DFT results

Task: estimate the r2SCAN+SOC result for a (010)-oriented RuRhPtAl3 surface [Amm2] (8.3 Å thin film) (remark: doubtful: it includes the strain energy of another functional's geometry).
Answer: surface energy per unit area 2.2 J/m^2

Q: What does HISS give for the (100) surface of Mg2Cd3S3Se2 [Imm2] (4.2 Å film) (remark: doubtful: it includes the strain energy of another functional's geometry)?
A: The surface energy per unit area is 0.4 J/m^2.